[PBEsol] antipolar Pbca ZrO2 co-doped with 12.5% La and 6.25% Si on the cation sublattice and charge-compensated by 3.12% vacancies on the O sublattice, σ = 0, single SQS configuration, Zr26La4Si2O62 (remark: not checked against measurements): minimum pseudocubic lattice parameter = 5.087 Å, b_pc (a_pc ≤ b_pc ≤ c_pc) = 5.149 Å, longest pseudocubic lattice parameter = 5.293 Å
[HSE06-D3(BJ)//r2SCAN+rVV10] pristine monoclinic HfO2(001), etch step *HfBr + HBr(g) → *HfBr-Br + H (on 1 O) (HBr splitting its H-Br bond; once the site has reacted with 1 HBr), 1.06 nm² slab cell (remark: not checked against measurements; the surface is metastable, as it has a lower form): adsorption energy before reaction (negative if bound) = -0.57 eV, energy of reaction, separated reactants to product = -1.33 eV
[rev-vdW-DF2//r2SCAN+rVV10] clean Mo(110), reaction SiH4 → SiH3* + H* (dissociative adsorption), in-plane supercell area 1.12 nm² (remark: not checked against measurements): adsorption energy before reaction (negative if bound) = -2.44 eV, product energy referenced to the separated reactants = -2.79 eV, reaction energy at the most stable site found, from separated reactants to product = -2.85 eV
[HSE06] wurtzite GaN (space group P63mc), interstitial F, charge 0, spin 1/2, about Cs symmetry, nucleus: Ga with 1 F at 1.87 Å and 3 N at 1.90 to 1.92 Å, 3.03 Å from the atom with the most spin (remark: this charge is never the stable one): C_Q(⁶⁹Ga) = 71.6 MHz, nuclear quadrupole coupling asymmetry η = 0.07, local spin population from Voronoi analysis = 0.000 electrons, site-projected net spin of p character (PAW sphere) = -0.001 electrons
[r2SCAN-D4//ωB97X-D3(BJ)] the gas-phase dissociation BFBr2 → BBr2 + F (remark: not checked against measurements): BDE at 0 K = 6.84 eV
[LAK + Boltzmann transport] CsCl-type NiAl(110) carrying a lone C adsorbate in every surface cell, slab supercell with a 93 Å² surface area per side (remark: the same calculation in r2SCAN missed its lab check on pure metals): 1 - p (0 for a specular surface) = 0.624, resistivity size-effect coefficient per surface, Δρ × t, thick-film limit, average over current directions = 8.68 μΩ cm nm, surface-scattering contribution to the resistivity–thickness product per surface, thick-film limit, current along [001] = 4.12 μΩ cm nm, surface-scattering contribution to the resistivity–thickness product per surface, thick-film limit, current along [1-10] = 13.27 μΩ cm nm, diffuse scattering cross section per defect = 36.9 Å², ρt (defective) − ρt (clean), scaled to an areal defect density of 1 nm⁻² = 5.14 μΩ cm nm
[LC-ωPBE] N DB with three Ga back bonds near the Si3N4/GaN interfaces on the polar faces, 0.9 Å into the GaN from interface 2, the N face, (000-1), of GaN against Si3N4, total charge 0, reaction: N• + H2 → N-H + H (remark: one path at one site in one model; the released atom ends up bonded, not free; an end point may not be fully relaxed; more than one step, with one saddle converged; not checked against measurements): E_a (forward) = 0.38 eV
[rev-vdW-DF2] HCHO adsorbed on Si-terminated CoSi2(111) (remark: this method missed its lab check): chemisorption or physisorption energy (negative if bound) = -1.22 eV, formation energy E_f with respect to gaseous CH4, H2O and H2 = 1.11 eV
[r2SCAN] InGaZnO4 in a low-density amorphous state at 4.75 g/cm³, In atom (bonded to 4 O and 1 H; to 4 O without the defect; 1.98 Å from the defect) at an O vacancy holding two H (charge +2; as one H on metal and a hydroxyl; the missing O was bonded to 2 In and 1 Ga; nearest metals Ga at 1.7 Å, In at 2.0 Å, In at 2.3 Å, In at 3.6 Å and Zn at 4.6 Å) (remark: such values missed their lab check, which had only other elements; a learned potential made the glass): ¹¹⁵In quadrupolar coupling constant C_Q = 182 MHz, asymmetry parameter of the nuclear quadrupole interaction = 0.88
[r2SCAN] w-aluminum nitride, Se at the N position (remark: this charge state isn't settled): closest selenium–aluminum distance, charge state -1 = 2.26 Å, Se dopant offset from the lattice site at q = -1 = 0.13 Å
[rev-vdW-DF2//r2SCAN+rVV10] CO on H-terminated Si(111), all top-layer Si dangling bonds capped by H, molecular adsorbate, areal density 0.87 nm⁻² (remark: not checked against measurements): E_slab+ads − E_slab − E_ads,free = -0.08 eV
[ωB97M-V//r2SCAN+rVV10] BF3 on Cl-terminated Si0.5Ge0.5(100)-(2×1), with one Cl per dimer atom, molecular adsorbate, areal density 0.82 nm⁻² (remark: not checked against measurements; one random arrangement of the alloy): E_slab+ads − E_slab − E_ads,free = -0.19 eV